substitution step from [B(OH)3] + H2O2 to [B(HO2)(OH)2] + H2O in water, ligand, in any protonation state: peroxide | PBE0-D3(BJ)/SMD//B3LYP-D4 with 12 explicit outer waters (remark: not checked against measurements, and ωB97M-V/SMD's mean absolute error on binding constants is 1.8 log units) | log K value for the reaction at 25 °C 0.5
formation of [TeOF5]⁻ and H2O from [TeOF4(OH)]⁻ and HF in aqueous media | ωB97M-V/SMD//B3LYP-D4 with no outer waters (remark: not checked against measurements, and ωB97M-V/SMD's mean absolute error on binding constants is 8.1 log units) | log K value for the reaction at 25 °C 1.1 | ΔrG° at 25 °C -6.4 kJ/mol
aqueous ligand exchange reaction [SiO2(OH)2]²⁻ + C2H5NO2 → [SiO(C2H3NO2)(OH)2]²⁻ + H2O, ligand, in any protonation state: acetohydroxamate | ωB97M-V/C-PCM//B3LYP-D4 with no outer waters (remark: not checked against measurements, and ωB97M-V/SMD's mean absolute error on binding constants is 8.1 log units) | log K value for the reaction at 25 °C 8.3
the aqueous equilibrium [MoF5(OH)]⁻ + HF ⇌ [MoF6]⁻ + H2O | ωB97M-V/C-PCM//B3LYP-D4 with no outer waters (remark: not checked against measurements, and ωB97M-V/SMD's mean absolute error on binding constants is 8.1 log units) | log K value for the reaction at 25 °C 3.2
[TiO(OH)4]²⁻(aq) + C6H6O2(aq) ⇌ [TiO(C6H4O2)(OH)2]²⁻(aq) + 2 H2O, ligand, in any protonation state: catecholate | DLPNO-CCSD(T)/CBS//B3LYP-D4 plus ωB97M-V/SMD solvation with no outer waters (remark: not checked against measurements, and ωB97M-V/SMD's mean absolute error on binding constants is 8.1 log units) | log K value for the reaction at 25 °C 14.0
formation of [VO2(C2H3O2)(OH)]⁻ and H2O from [VO2(OH)2]⁻ and C2H4O2 in aqueous media, ligand, in any protonation state: acetate | ωB97M-V/SMD//B3LYP-D4 with 12 explicit outer waters plus a DLPNO-CCSD(T) correction found without them (remark: not checked against measurements, and ωB97M-V/SMD's mean absolute error on binding constants is 1.8 log units; a large T1 diagnostic) | log K value for the reaction at 25 °C 0.7
the aqueous equilibrium [SiO(OH)3]⁻ + C4H6O5 ⇌ [Si(C4H4O5)(OH)3]⁻ + H2O, ligand, in any protonation state: L-malate | LC-ωPBE-D3(BJ)/SMD//B3LYP-D4 with no outer waters (remark: not checked against measurements, and ωB97M-V/SMD's mean absolute error on binding constants is 8.1 log units) | log K value for the reaction at 25 °C 10.6
substitution step from [WO2(OH)2(H2O)2] + C6H6O to [WO2(C6H5O)(OH)(H2O)2] + H2O in water, ligand, in any protonation state: phenolate | ωB97M-V/SMD//B3LYP-D4 with no outer waters (remark: not checked against measurements, and ωB97M-V/SMD's mean absolute error on binding constants is 8.1 log units) | log K value for the reaction at 25 °C -2.1 | ΔrG° at 25 °C 11.8 kJ/mol
substitution step from [Si(OH)4] + C2H4O3 to [Si(C2H2O3)(OH)2(H2O)] + H2O in water, ligand, in any protonation state: glycolate | DLPNO-CCSD(T)/CBS//B3LYP-D4 plus ωB97M-V/SMD solvation with no outer waters (remark: not checked against measurements, and ωB97M-V/SMD's mean absolute error on binding constants is 8.1 log units) | log K value for the reaction at 25 °C -4.4
the aqueous equilibrium [Ge(OH)4] + C3H6O3 ⇌ [Ge(C3H4O3)(OH)2(H2O)] + H2O, ligand, in any protonation state: L-lactate | r²SCAN-D4/SMD//B3LYP-D4 with no outer waters (remark: not checked against measurements, and ωB97M-V/SMD's mean absolute error on binding constants is 8.1 log units) | log K value for the reaction at 25 °C -0.2
binding of C2H5NO2 to [Ge(OH)4] in water to give [Ge(C2H4NO2)(OH)3(H2O)], ligand, in any protonation state: glycinate | ωB97M-V/C-PCM//B3LYP-D4 with no outer waters (remark: not checked against measurements, and ωB97M-V/SMD's mean absolute error on binding constants is 8.1 log units) | log K value for the reaction at 25 °C 0.0
the aqueous equilibrium [WO3(OH)]⁻ + C6H6O2 ⇌ [WO2(C6H4O2)(OH)(H2O)]⁻, ligand, in any protonation state: catecholate | ωB97M-V/SMD//B3LYP-D4 with no outer waters (remark: not checked against measurements, and ωB97M-V/SMD's mean absolute error on binding constants is 8.1 log units) | log K value for the reaction at 25 °C 4.0 | ΔrG° at 25 °C -22.8 kJ/mol